Computed values

InGaSe<sub>2</sub> in R3m, freestanding sheet, 4 ML | LDA (remark: doubtful: it includes the strain energy of another functional's geometry) | cleavage energy E<sub>cl</sub>: 0.2 J/m2
(110) rocksalt nickel oxide surface, slab thickness = 5.8 Å | GGA-PBEsol (remark: not the ground state) | specific surface energy: 1.0 J/m2
(100) AgCu<sub>2</sub>AuSn<sub>2</sub> surface in I4mm, slab thickness = 4.1 Å | GGA-PBEsol | specific surface energy: 0.9 J/m2
Mg<sub>2</sub>Zn<sub>2</sub>SnGe<sub>3</sub>O<sub>12</sub> in R3 | GGA-PBEsol (remark: doubtful: it includes the strain energy of another functional's geometry) | formation energy from the elements: -1.9 eV per atom